Calculations on an O atom (bonded to 1 In, 1 Ga and 2 Zn; 3.02 Å from the defect) at interstitial H (charge -1; as H on metal; nearest metals Zn at 1.6 Å, Zn at 1.7 Å, Zn at 2.5 Å, Zn at 2.9 Å and Zn at 3.1 Å) in amorphous InGaZnO4 of low density (5.53 g/cm³) with r2SCAN meta-GGA (remark: such values missed their lab check; a learned potential made the glass; usually not the lowest form at this charge; includes a lasting rearrangement of the glass) yield a ¹⁷O quadrupolar coupling constant C_Q of 1.74 MHz and an electric-field-gradient (EFG) asymmetry η of 0.75.

Calculations on an O atom (bonded to 3 In and 1 Zn at 2.03 to 2.33 Å) in amorphous indium gallium zinc oxide with an atomic ratio of In:Ga:Zn = 1:1:2 (sample 4, generated by quenching, no defect introduced) with r2SCAN with semicore states (remark: such values missed their lab check; a learned potential made the glass) yield a ¹⁷O quadrupolar coupling constant C_Q of -3.40 MHz.

Calculations on an O atom (bonded to 2 In and 2 Ga at 1.80 to 2.29 Å) in amorphous In-Ga-Zn oxide (In:Ga:Zn = 2:2:1) (defect-free, quenched sample 4) with HSE06 on r2SCAN geometries (remark: such values missed their lab check; a learned potential made the glass) yield a ¹⁷O quadrupolar coupling constant C_Q of -3.82 MHz.

Calculations on an O atom (bonded to 3 In; 3.99 Å from the defect) at an O vacancy holding two H (charge 0; as two H on metals; the missing O was bonded to 1 In and 3 Zn; nearest metals Zn at 1.9 Å, Zn at 2.1 Å, In at 2.1 Å, Zn at 2.8 Å and Zn at 3.3 Å) in amorphous indium gallium zinc oxide with an atomic ratio of In:Ga:Zn = 3:1:1 with r2SCAN meta-GGA (remark: such values missed their lab check; a learned potential made the glass) yield a ¹⁷O quadrupolar coupling constant C_Q of 5.28 MHz and an electric-field-gradient (EFG) asymmetry η of 0.53.

Calculations on an O atom (bonded to 1 Ga and 3 Zn at 1.84 to 2.03 Å) in amorphous Ga-Zn oxide (Ga:Zn = 1:1) (defect-free, quenched sample 1) with HSE06 on r2SCAN geometries (remark: such values missed their lab check; a learned potential made the glass) yield a ¹⁷O quadrupolar coupling constant C_Q of 1.89 MHz.

Calculations on an O atom (bonded to 1 In, 2 Ga and 1 Zn; 3.78 Å from the defect) at interstitial H (charge -1; as H on metal; nearest metals In at 1.9 Å, In at 1.9 Å, Zn at 2.7 Å, In at 3.2 Å and In at 3.3 Å) in amorphous indium gallium zinc oxide with an atomic ratio of In:Ga:Zn = 3:2:1 with r2SCAN meta-GGA (remark: such values missed their lab check; a learned potential made the glass; usually not the lowest form at this charge; the sign means little, as η is near 1) yield a ¹⁷O quadrupolar coupling constant C_Q of -2.56 MHz and an electric-field-gradient (EFG) asymmetry η of 0.91.

With r2SCAN meta-GGA, we obtain for an O atom (bonded to 2 Ga and 1 Zn; 3.34 Å from the defect) at an O vacancy (charge +2; the missing O was bonded to 2 Ga and 1 Zn; nearest metals Zn at 2.2 Å, Ga at 2.3 Å, Ga at 2.3 Å, Ga at 3.0 Å and Ga at 3.2 Å) in amorphous indium gallium zinc oxide with an atomic ratio of In:Ga:Zn = 1:2:1 (remark: such values missed their lab check; a learned potential made the glass) a ¹⁷O quadrupolar coupling constant C_Q of 4.59 MHz and an electric-field-gradient (EFG) asymmetry η of 0.60.

With LAK on r2SCAN geometries, we obtain for an O atom (bonded to 3 In and 1 Zn; 3.03 Å from the defect) at an O vacancy (charge 0; the missing O was bonded to 2 Ga and 1 Zn; nearest metals Ga at 1.4 Å, Ga at 1.7 Å, Zn at 2.0 Å, Zn at 3.0 Å and In at 3.2 Å) in amorphous In-Ga-Zn oxide (In:Ga:Zn = 2:1:2) (remark: such values missed their lab check; a learned potential made the glass) a ¹⁷O quadrupolar coupling constant C_Q of 3.44 MHz.

With r2SCAN meta-GGA, we obtain for an O atom (bonded to 3 In and 1 Zn; 3.36 Å from the defect) at an O vacancy holding one H (charge +1; as H on metal; the missing O was bonded to 2 In and 2 Zn; nearest metals Zn at 1.8 Å, Zn at 2.0 Å, In at 2.3 Å, In at 2.6 Å and Ga at 3.4 Å) in amorphous indium gallium zinc oxide with an atomic ratio of In:Ga:Zn = 2:1:1 (remark: such values missed their lab check; a learned potential made the glass) a ¹⁷O quadrupolar coupling constant C_Q of 3.80 MHz and an electric-field-gradient (EFG) asymmetry η of 0.06.

Calculations on an O atom (bonded to 1 In, 1 Ga and 1 Zn; to 2 In, 1 Ga and 1 Zn without the defect; 2.85 Å from the defect) at an O vacancy (charge 0; the missing O was bonded to 1 In, 2 Ga and 1 Zn; nearest metals In at 1.7 Å, Ga at 2.0 Å, Zn at 2.1 Å, Ga at 2.2 Å and In at 3.7 Å) in amorphous In-Ga-Zn oxide (In:Ga:Zn = 3:1:2) with LAK on r2SCAN geometries (remark: such values missed their lab check; a learned potential made the glass; it may ionize in a larger cell; the sign means little, as η is near 1) yield a ¹⁷O quadrupolar coupling constant C_Q of 4.27 MHz.

With HSE06 on r2SCAN geometries, we obtain for an O atom (bonded to 2 In and 1 Ga; 4.00 Å from the defect) at an O vacancy (charge 0; the missing O was bonded to 3 In and 1 Ga; nearest metals Ga at 1.5 Å, In at 1.8 Å, In at 2.4 Å, In at 3.3 Å and Ga at 3.3 Å) in amorphous ternary oxide containing indium and gallium in a mole ratio of 3 to 1 (remark: such values missed their lab check; a learned potential made the glass) a ¹⁷O quadrupolar coupling constant C_Q of 4.77 MHz.

Calculations on an O atom (bonded to 1 In and 3 Ga; 2.82 Å from the defect) at interstitial H (charge -1; as H on metal; nearest metals Ga at 1.6 Å, Ga at 2.2 Å, Ga at 3.2 Å, Ga at 3.3 Å and In at 3.4 Å) in amorphous indium gallium zinc oxide with an atomic ratio of In:Ga:Zn = 1:4:1 with r2SCAN meta-GGA (remark: such values missed their lab check; a learned potential made the glass; usually not the lowest form at this charge; includes a lasting rearrangement of the glass) yield a ¹⁷O quadrupolar coupling constant C_Q of 3.79 MHz and an electric-field-gradient (EFG) asymmetry η of 0.77.